Computed values

According to PBE0, cubic GaP has a theoretical lowest direct band-gap energy E_dir of 3.089 eV. As measured, it has a smallest direct gap of 2.74 eV.
According to HSE, WSO6 in #99 has a theoretical band gap of 2.76 eV.
At the GGA-PBE level, Al16Fe7Zr6 in #225 shows a magnetic moment of 0.05 Bohr magnetons per atom.
At the rev-vdW-DF2 level, ZrS2 in #29 (+1.5% uniaxial strain along [100], other dimensions held) shows an effective mass of electrons of 0.78 m_0.
According to GGA-PBE, CoBaSb in #62 has a largest single-site spin moment (m_max) of 1.430 μB.
At the LDA level, Ni2PtCo9 in #123 (+1.5% biaxial strain in the (001) plane) shows an electronic density of states near the Fermi level (within about 0.4 eV) of 1.206 states/eV per atom, a degree of spin polarisation around E_F of -54.99 % and a largest single-site spin moment (m_max) of 1.669 μB.
At the GGA-PBE level, Pd14Co6Sb7 in #148 shows a ΔH_f of -0.18 eV atom⁻¹.
According to MACE-MPA-0 (machine-learned potential), TiScO3 in #167 has a c11 of -62.85 GPa, a c12 of 600.0 GPa, a c13 of 118.8 GPa, a c33 of 112.5 GPa and a c44 of 49.70 GPa.
According to GGA-PBE, Sn2CuAg5 in #6 has an electronic density of states near the Fermi level (within about 0.2 eV) of 0.278 states/eV per atom.
According to GGA-PBEsol, NiCoFe4 in #6 (+4.5% shear strain between [100] and [010]) has a magnetic moment of 2.04 Bohr magnetons per atom.
According to AM05, WTe2 in Pa-3 has an electronic density of states near the Fermi level (within about 0.4 eV) of 1.251 states/eV per atom.
At the GGA-PBE level, Ru2Pb3O7 in #139 (remark: doubtful: it includes the strain energy of another functional's geometry) shows a ΔH_f of -0.92 eV atom⁻¹.
According to MACE-MPA-0+D3(BJ) (machine-learned potential), ScSi2TaO8 in #119 (+1% uniaxial strain along [001]) has an atomic volume of 10.6 A^3/atom.
According to PBEsol0, HgCd2S3 in #156 (+2% biaxial strain in the (0001) plane) has a theoretical lowest direct band-gap energy E_dir of 1.825 eV.
According to optB86b-vdW, PtCoW2 in #25 (at 2 GPa) has an electronic density of states near the Fermi level (within about 0.2 eV) of 0.581 states/eV per atom and a ⟨v_F⟩ of 4.443 10⁵ m/s.
At the r²SCAN level, ordered In0.5Ga0.5AlO3 in #8 (+2.25% shear strain between [001] and [010]) shows a theoretical band gap of 2.81 eV.
At the LDA level, L10 NiFe in P4/mmm shows an electronic density of states near the Fermi level (within about 0.2 eV) of 0.736 states/eV per atom, a ⟨v_F⟩ of 3.981 10⁵ m/s, a degree of spin polarisation around E_F of -20.00 % and a largest single-site spin moment (m_max) of 2.413 μB. Experimentally, Fe0.5Ni0.5 (alloy, Fm-3m) has an ordered moment of 2.6 μB (for Fe, neutron diffraction and magnetometry).
According to GGA-PBEsol, Cd3SeTe2 in #119 (-3.6% uniaxial strain along [100]) has an orientationally averaged effective hole mass (harmonic average) of 0.102 m_0, a strain energy E_s of 5.892 meV per atom and an axial stress under uniaxial loading (tensile positive) of -1.560 GPa.
At the GGA-PBE level, ordered NiAs0.5Sb0.5 in #187 (+3% uniaxial strain along [11-20]) shows an atomic volume of 16.6 A^3/atom.
According to PBE0@PBE, a 2D slab of SnPbO2 (+4% biaxial strain in its plane) (remark: doubtful) has an ionization potential (IP) of 6.44 eV.
According to PET-OMat-S (machine-learned potential), ThRu2Ga2 in I4/mmm (remark: without LO-TO splitting) has a top zone-centre optical mode of 269 cm^-1.
At the LDA level, wurtzite BAs in #186 shows an orientationally averaged effective hole mass (harmonic average) of 0.296 m_0.
According to vdW-DF-cx, GaAl2N2P in P21 (remark: doubtful: it includes the strain energy of another functional's geometry) has a ΔH_f of -0.88 eV atom⁻¹.
At the HSE06@PBE level, ordered Ba0.5Sr0.5ZrO3 in #44 shows a theoretical lowest direct band-gap energy E_dir of 5.380 eV.